DFT results

Within HSE06, Bi on Hf's site in monoclinic HfO2 (P21/c) (charge 0, spin 1/2, about C1 symmetry) (remark: this charge is never the stable one) is found to have a total bismuth spin population of 0.24 electrons, a total hafnium spin population of 0.02 electrons and a total oxygen spin population of 0.74 electrons.

A freestanding (100) thin film (t = 1.23 nm) of dinickel silicide (Pnma, #62) ([010] transport at 300 K, 30-atomic-layer slab with two Ni-terminated surfaces, each cleaved 0.63 Å above the underlying Ni layer) was studied in PBEsol on rescaled r²SCAN geometries (remark: not checked against measurements), where its ballistic electrical conductance per unit transverse length equals 8.33 G₀/nm, its ballistic conductance per unit area equals 0.524 ×10¹⁵ S/m², its area-normalized ballistic conductance relative to bulk equals 0.793 and its σ/σ<sub>bulk</sub> in the constant relaxation time approximation with τ = τ<sub>bulk</sub> equals 0.578.

A complex of substitutional fluorine on the oxygen site and substitutional magnesium on the gallium site in monoclinic gallium(III) oxide (charge +1, spin 1/2, on the O site with 3 Ga at a mean 1.91 Å and the Ga site with 6 O at a mean 2.00 Å, about C1 symmetry, nucleus: O with 2 Ga at 1.82 Å and 1 Mg at 1.96 Å, 2.84 Å from the atom with the most spin) was studied in PBEsol on HSE06 geometries, where its ¹⁷O Fermi contact term equals -5.41 MHz, its electron–nuclear dipolar coupling constant T for ¹⁷O (A∥ = A<sub>iso</sub> + 2T) equals -13.5 MHz, its ¹⁷O C<sub>Q</sub> equals 4.38 MHz and its Voronoi spin population of the atom equals 0.087 electrons.

Within RPBE on rescaled rev-vdW-DF2 geometries, stepped Ru(10-15) with one Ru atom at a depth of 2.3 Å replaced by Rh (remark: the same calculation in rev-vdW-DF2 missed its lab check on pure metals) is found to have a Rh_Ru defect formation energy with chemical potentials from solid Rh and solid Ru of 0.13 eV and an impurity segregation energy, E(this site) − E(same site type 3.9 Å deep) of 0.14 eV.